cubic TbTl7 [Fm-3m, cubic] | r2SCAN (remark: 4f moments left out) | magnetic moment: 0.0 μB per atom
tetragonal TlFeO2 [I-42d, tetragonal] | r2SCAN+rVV10 | magnetic moment: 0.0 μB per atom
trigonal Ag4ZnTeO6 [P3_112, trigonal] | HSE06 | magnetic moment: 0.0 μB per atom
orthorhombic NbO2I [Pnma, orthorhombic] | r2SCAN+D4 | magnetic moment: 0.0 μB per atom
tetragonal NaSnF [P4/mmm, tetragonal] | r2SCAN+rVV10 | magnetic moment: 0.0 μB per atom
hexagonal Th2SnPo [P6_3/mmc, hexagonal] | r2SCAN | magnetic moment: 0.0 μB per atom
LuRhO3 perovskite | r2SCAN | magnetic moment: 0.0 μB per atom
hexagonal ThIrCu [P-6m2, hexagonal] | r2SCAN+rVV10 | magnetic moment: 0.0 μB per atom
cubic ordered Sr0.5Ca0.5Sn3 [Fm-3m, cubic] | r2SCAN | magnetic moment: 0.0 μB per atom
tetragonal Sc2Tc [I4/mmm, tetragonal] | r2SCAN | magnetic moment: 0.0 μB per atom
La2(CN2)NCl [Cmmm] | r2SCAN | magnetic moment: 0.0 μB per atom
Ge2SbP3 [Pnma] | r2SCANh | magnetic moment: 0.0 μB per atom
monoclinic SbSeI (antimony selenoiodide) [C2/m, monoclinic] | r2SCAN | magnetic moment: 0.0 μB per atom
tetragonal MgBeSe2 [I-42d, tetragonal] | r2SCAN | magnetic moment: 0.0 μB per atom
hexagonal Mn3Pd3Ge2As [P-62m, hexagonal] | r2SCAN | magnetic moment: 1.2 μB per atom
hexagonal CaCd3 [P6_3/mmc, hexagonal] | r2SCAN | magnetic moment: 0.0 μB per atom
rhombohedral SrSn2P2 [R-3m, rhombohedral] | HSE06 | magnetic moment: 0.0 μB per atom
KH3ClF3 [R3] | r2SCAN+rVV10 | magnetic moment: 0.0 μB per atom
orthorhombic AgSnSbSe3 [Pmn2_1, orthorhombic] | r2SCAN | magnetic moment: 0.0 μB per atom
rhombohedral CdSb2S4 [R-3m, rhombohedral] | r2SCAN+rVV10 | magnetic moment: 0.0 μB per atom
rhombohedral Sc2GeO [R-3m, rhombohedral] | r2SCAN | magnetic moment: 0.0 μB per atom
orthorhombic BaMgScF7 [Amm2, orthorhombic] | r2SCAN | magnetic moment: 0.0 μB per atom
rhombohedral ordered Na0.5Li0.5BiTe2 [R-3m, rhombohedral] | r2SCAN | magnetic moment: 0.0 μB per atom
tetragonal MgGeN2 (magnesium germanium nitride) [I-42d, tetragonal] | HSE06 | magnetic moment: 0.0 μB per atom